compound  space group  system  functional  result
Li$_3$Nd$_2$(BO$_3$)$_3$  P2$_1$/c  -  the Bethe-Salpeter equation (on r2SCAN's bands)  Bethe-Salpeter binding energy E$_b$ of the first singlet exciton 1.028 eV; singlet–triplet exchange splitting of the lowest exciton 76.9 meV; first bright exciton's oscillator strength in its most strongly absorbed polarisation 0.6 per nm³; total oscillator strength of the first bright excitonic transition 0.21 per nm³; energy of the first non-dark singlet exciton relative to the lowest singlet 29 meV; energy offset ΔE of the lowest optically bright exciton from the lowest singlet state 41 meV
Y4Sb3Te5  P-42m  -  r2SCAN+rVV10  calculated electronic band gap 0.00 eV
BaPbMnReO$_6$  Imm2  double counting: following, bands: r2scan, kelvin: 600  r2SCAN+DMFT at 600 K  change in resistivity ρ on lowering the assumed scattering rate from Γ to Γ/10 84 %
BiZnAlSe4  P4/nnc  wavelength: 355, thickness: 2000, diameter: 80, bias: 5, gap: HSE06, bands: semilocal  AMSET (on r2SCAN's bands)  electron mobility in the photodiode 50.4 cm²/Vs; hole drift mobility in the photodiode 8.1 cm²/Vs